Crystal, Case, Method, Remark, Result
amorphous HfO2 between W(110) electrodes with 6.2 more O per nm², O atom (bonded to 4 Hf at 2.11 to 2.32 Å; 2.5 Å from the defect's centre; 3.5 Å into the amorphous HfO2 from the electrode's outer plane) at H on O's site (1.3 Å outside the electrode's outer plane) in a stack, PBEsol ΔSCF on r²SCAN geometries, "atoms' shifts narrowly missed their lab check; one small model of the interface; the stack has a lower, rebuilt form", core-level O 1s binding-energy shift (relative to the same atom without the defect) 0.06 eV; initial-state part of the O 1s shift (relative to the same atom without the defect) 0.16 eV; final-state (screening) part of the O 1s shift (relative to the same atom without the defect) -0.10 eV
reaction Ru(tmm)(CO)3* → Ru(CH2C(CH)CH2)(CO)3* + H* on Al/Ru-terminated RuAl(110), tmm: trimethylenemethane, harmonic transition-state theory on RPBE//rev-vdW-DF2, -, log10 of the reaction probability per collision from the gas (300 °C) -1.1
low-cristobalite SiO2(101) (single-silanol coverage: 4.9 nm⁻²), "those unreacted O-H bonds that were held in place (2 per cell) around the step O-SiMe3* + Si2Cl6 → O-Si(SiCl3)Cl2* + SiMe3Cl (earlier: SiMe3(NMe2) binds at O-H and loses NMe2 as HNMe2; SiCl3 = trichlorosilyl), 1.6 nm² supercell", finite-field PBEsol, not checked against measurements; the product may have lower forms; each bond is taken as a local mode, "summed infrared intensity of their stretches (after the step, field normal to the surface) 18 km/mol"
a-In-Zn-O (cation ratio In:Zn = 1:2), "Zn atom (bonded to 4 O; 2.99 Å from the defect) at an O vacancy holding two H (charge 0; as two H on metals; the missing O was bonded to 1 In and 3 Zn; nearest metals Zn at 1.8 Å, In at 1.8 Å, Zn at 2.2 Å, Zn at 2.7 Å and In at 3.2 Å)", HSE06 on r²SCAN geometries, such values missed their lab check; a learned potential made the glass, quadrupole coupling C_Q of ⁶⁷Zn -13.4 MHz